Simulation summary

DFT-r2SCAN gives interstitial H in amorphous In-Si oxide (In:Si = 14:1) (152-atom sample no. 6, Fermi level at the conduction band minimum, against ½H2) (remark: a learned potential made the glass; not checked against measurements) a defect formation energy at the lowest-energy site, q = +1 of -1.72 eV and an E$_{form}$ at the most stable site (q = -1, hydride only for q = -1) of 1.46 eV.
optB88-vdW on rev-vdW-DF2 geometries gives an ordered monolayer of the amine C4H11N (R-NH2 → RNH2*, R = butyl) on bare Nb(110) substrate (coverage 5.21 molecules nm⁻², 2 per surface cell) (remark: not checked against measurements; noisy by about 0.05 eV) a work function of the surface without the monolayer of 4.72 eV.
PBEsol ΔSCF on r2SCAN+rVV10 geometries gives a C atom (in C8H13Pt; bonded to H, 2 C and Pt; one of 2 alike) of reacted Pt(MeCp)Me3 (split into C8H13Pt (on Ga and N) and CH3 (on Ga)) on clean GaN(10$\bar{1}$0) slab (surface coverage 1.01 nm⁻²) (remark: its lab check passed, but had no case like this; other products may be lower) a BE(C 1s) relative to E$_{vac}$ of the surface prior to adsorption (single-line experimental calibration) of 289.80 eV.
LAK ΔSCF on r2SCAN geometries gives a Zn atom (neighbours O at 1.99, 2.00 and 2.13 Å; H at 1.65 Å; nearest metal Zn at 2.64 Å; 1.65 Å from the defect) at an O vacancy holding one H (charge -1; as H on metal; the missing O was bonded to 2 Ga and 2 Zn; nearest metals Ga at 1.6 Å, Zn at 1.7 Å, Zn at 2.0 Å, Ga at 2.5 Å and Zn at 3.4 Å) in a-InGaZnO$_4$ obtained at a quenching rate of 3 K ps⁻¹ (remark: not checked against measurements; a learned potential made the glass; it may ionize in a larger cell; metals trap two of the electrons, and in HSE06 such forms are almost never as stable as charge +1; without the cell's charged background, about 0.2 eV higher per unit of positive charge) a Zn 2p XPS binding energy shift vs. the mean over Zn atoms in the defect-free film of -0.25 eV.
RPBE//rev-vdW-DF2 predicts that the reaction Ni(CH$_2$CHCH$_2$)$_2$* → Ni(CH$_2$CHCH$_2$)(CH$_2$CCH$_2$)* + H* on Ni-terminated δ-Ni$_2$Si(100) (axes b < a < c) precovered with 13.4 Si per nm² (simulation cell of 1.05 nm² in the surface plane) (remark: the surface itself rearranges; the barrier may be far too high, as the path may not begin at the reactant's lowest pose; DFT didn't follow the whole path) has an activation energy from the adsorbed reactant of 2.07 eV.
HSE06 on r2SCAN geometries gives an O atom (bonded to 3 Ga; 2.67 Å from the defect) at an O vacancy with one H 2.6 Å away (charge -1; as H on metal; the missing O was bonded to 4 Ga; the metals nearest to the vacant site are Ga at 1.5 Å, Ga at 1.8 Å, Ga at 2.3 Å, Ga at 2.3 Å and Ga at 3.3 Å) in Ga$_2$O$_3$ with an amorphous structure (remark: such values missed their lab check; a learned potential made the glass; metals trap two of the electrons) an electric quadrupole coupling constant C_Q of the O-17 nucleus of 6.34 MHz.
LAK on r2SCAN geometries gives an O atom (bonded to 3 Ga at 1.87 to 1.99 Å) in amorphous In-Ga oxide (In:Ga = 1:5) (defect-free, quenched sample 7) (remark: such values missed their lab check; a learned potential made the glass) an electric quadrupole coupling constant C_Q of the O-17 nucleus of 3.08 MHz.
HSE06 on r2SCAN geometries gives an O atom (bonded to 1 In and 2 Ga; 2.82 Å from the defect) at an O vacancy holding two H (charge +2; as one H on metal and a hydroxyl; the missing O was bonded to 2 Ga; nearest metals Ga at 1.8 Å, Ga at 2.0 Å, Ga at 2.7 Å, In at 3.3 Å and In at 3.5 Å) in amorphous In-Ga oxide (In:Ga = 1:2) (remark: such values missed their lab check; a learned potential made the glass) an electric quadrupole coupling constant C_Q of the O-17 nucleus of 4.71 MHz.
HSE06 on r2SCAN geometries predicts that a Zn atom (neighbours O at 1.92, 2.11 and 2.14 Å; H at 1.57 Å; nearest metal Ga at 2.85 Å; 1.57 Å from the defect) at an O vacancy holding one H (charge -1; as H on metal; the missing O was bonded to 1 Ga and 2 Zn; nearest metals Zn at 1.5 Å, Zn at 2.1 Å, Ga at 2.7 Å, Ga at 2.9 Å and Ga at 3.4 Å) in amorphous gallium-zinc oxide (1:1 Ga:Zn) (remark: such values missed their lab check; a learned potential made the glass; metals trap two of the electrons) has a zinc-67 quadrupolar coupling C_Q of -33.2 MHz and an EFG asymmetry parameter η of 0.63.
r2SCAN+rVV10 with PBEsol's Born charges and ε∞ gives perovskite SrZrO$_3$:Nb,N (1 Nb_Zr + 1 N_O per 8 f.u.) (lowest-energy configuration found, zero stress, space group P1, pseudocubic axes a ≤ b ≤ c, single-domain response at 0 K and constant strain) (remark: not checked against measurements; the cell is polar, so this may be a frozen ferroelectric's response) a secant permittivity along a between ±1 MV/cm of 40.1, an a-axis polarisation induced by a field of 1 MV/cm in the less polarisable sense of 3.44 μC/cm2, an energy-storage density W at E = 1 MV/cm (E ∥ a, stiffer sense) of 1.70 J/cm³, an electric-field-induced polarisation at 1 MV/cm along the softer of the ±a directions of 3.47 μC/cm2 and an energy storage density (ESD) at 1 MV/cm in the softer of the ±a directions of 1.73 J/cm³.
DFT-PBEsol predicts that the band of the O-H stretch of hydrogen-bonded OH bonded to Si (one mode per cell) at the reacting site before the step O-H* + O-HfBr3* → (O)2HfBr2* + HBr (earlier: HfBr4 binds at O-H and loses Br as HBr) on amorphous SiO2 with 4.1 OH per nm² (1.5 nm² cell) (remark: such values missed their lab check in r2SCAN+rVV10; one small patch, and a learned potential made the glass) has an ω$_{harm}$ of 3305 cm⁻¹.
rev-vdW-DF2 gives Al(EtCp)(CH3)2 adsorbed on Al-terminated Ni2Al3(10-11) (remark: this method missed its lab check on binding energies; an adsorbate's ring lies on the surface, and has nearly left its metal) an adsorption Gibbs free energy ΔG$_{ads}$(T, p) at T = 200 °C and p = 10 Pa, harmonic approximation of -0.57 eV, an adsorption Gibbs free energy ΔG$_{ads}$(T, p) at T = 300 °C and p = 10 Pa, harmonic approximation of -0.27 eV and an adsorption Gibbs free energy ΔG$_{ads}$(T, p) at T = 400 °C and p = 10 Pa, harmonic approximation of 0.03 eV.